DFT-r2SCAN gives BaMg₂NiZn (space group P4/mmm, tetragonal) a real part of the relative permittivity at 633 nm of 8.5 and an Im(ε) at 633 nm of 17.

r²SCAN shifted to the HSE06 gap predicts that Ba₃CaLa₂Cu₆O₁₃ (space group Cm, monoclinic) has a refractive index at 589 nm nearly normal to the ab plane of 2.27, an index of refraction at 589 nm along a principal axis tilted 3° from a of 2.53 and a refractive index along the b axis at 589 nm of 2.85.

DFT-r2SCAN predicts that Mg4In2N (space group I41/amd) has a ħω_p (intraband, unscreened) of 3.75 eV, a lowest principal unscreened plasma frequency of 1.61 eV, a lowest bulk plasmon energy of 12.32 eV, an α_s (opaque sample) of 43 %, a T_vis of a 10 nm film of 14 % and an energy width ΔE of the hyperbolic window of 0.31 eV.

DFT-r2SCAN predicts that TiVCu4In2 (space group P4/mmm) has an atomic volume of 14.9 Å³/atom.

DFT-r2SCAN predicts that K2(H3PO4)(SeO4) (space group Pc) has an atomic volume of 13.3 Å³/atom.

r²SCAN+U gives PbNiSi2O6 (space group C2/c) a Pb 6s orbital occupancy per atom of 1.9, a normalized first moment of the occupied Pb 6s projected density of states about the VBM of -4.98 eV, a Pb 6p orbital occupancy per atom of 0.8, a normalized first moment of the occupied Pb 6p projected density of states about the VBM of -3.75 eV, a Ni 3d orbital occupancy per atom of 8.2 and a normalized first moment of the occupied Ni 3d projected density of states about the VBM of -2.74 eV.

r²SCAN+SOC predicts that Sc₃Fe₇Al₂ (space group R3̄m, rhombohedral) has a spin contribution to the magnetization of 0.82 T.

r²SCAN+rVV10 gives rocksalt BaS a Pugh ratio (K/G) of 1.76, a longitudinal wave speed c_L of 4.37 km s⁻¹, a v_t of 2.48 km s⁻¹, a v_m of 2.76 km s⁻¹, a Debye temperature of 257 K and a κ_ph,min of 0.51 W/mK.